Simulation summary

Within PET-MAD-S 1.6 (machine-learned potential), the (1 0 0) face of ZrPtSi2 in Pmn21 (6.1 Å film) is found to have a surface formation energy of 1.5 J m⁻².

The (11-20) surface of NiAs-type NiBi in P63/mmc (6.2 Å film) was studied in SevenNet-l3i5 (machine-learned potential), where its surface formation energy equals 0.7 J m⁻².

Within EAM (force field), the (010) surface of W3Mo in Immm (8.9 Å film) is found to have a surface formation energy of 2.5 J m⁻².

The (10-10) face of molybdenum mononitride in P63/mmc (7.4 Å film) was studied in r2SCAN (remark: doubtful: it includes the strain energy of another functional's geometry), where its surface formation energy equals 2.3 J m⁻².

Within PBE, the (0 1 0) face of PtPdSi2 in P21/m (5.3 Å film) is found to have a surface formation energy of 1.3 J m⁻².

The (11-20) face of Ti2InC in P63/mmc (4.7 Å film) was studied in PBEsol, where its surface formation energy equals 2.4 J m⁻².

Within PBEsol, the (11-20) face of In2AlSb2As in P3m1 (4.4 Å film) is found to have a surface formation energy of 0.4 J m⁻².

The (0 0 1) face of RhSn in P213 (5.1 Å film) was studied in rSCAN (remark: doubtful: it includes the strain energy of another functional's geometry), where its surface formation energy equals 1.0 J m⁻².

Within RPBE, the (0 0 1) face of W2Ni in I4/mmm (8.3 Å film) is found to have a surface formation energy of 3.0 J m⁻².

Within SevenNet-0 (machine-learned potential), the (0 1 0) face of InAlN2 in Pmn21 (17.7 Å film) is found to have a surface formation energy of 2.7 J m⁻².

Within PBEsol, the (1 0 0) face of In2Ga2AlAs5 in Imm2 (8.2 Å film) is found to have a surface formation energy of 0.6 J m⁻².

The (10-11) face of ilmenite-type zinc metatitanate in R-3 (8.4 Å film) was studied in PBE (remark: doubtful: it includes the strain energy of another functional's geometry), where its surface formation energy equals 1.0 J m⁻².

Within r2SCAN, the (1 0 0) face of TiNbO4 in Imm2 (3.9 Å film) (remark: doubtful: it includes the strain energy of another functional's geometry) is found to have a surface formation energy of 0.5 J m⁻².

The (1 1 0) face of Ru2IrNi2Al5 in P4mm (8.4 Å film) was studied in PBEsol, where its surface formation energy equals 2.2 J m⁻².

Within PBE, the (0 0 1) face of Al2SiO5 in Cmcm (13.6 Å film) (remark: doubtful: it includes the strain energy of another functional's geometry) is found to have a surface formation energy of 1.5 J m⁻².

The (0 0 1) face of LiAlSi in P4/nmm (6.6 Å film) was studied in rev-vdW-DF2 (remark: doubtful: it includes the strain energy of another functional's geometry), where its surface formation energy equals 0.5 J m⁻².